BaCa2S3 in P-3m1 was studied in RPBE, where its electron effective mass equals 0.41 m_e.
Within rev-vdW-DF2, Sn6S5Se in Amm2 (remark: doubtful: the gap is so narrow that the bands may be inverted) is found to have an electron effective mass of 0.21 m_e.
ordered Hf0.5Ti0.5O2 in I-4m2 was studied in DFT-PBEsol, where its electron effective mass equals 0.76 m_e.
Zn2SnSiO6 in R3 ((11-20) biaxial strain, ε_∥ = +3%, ε_⊥ = 0) was studied in DFT (LDA), where its electron effective mass equals 0.23 m_e.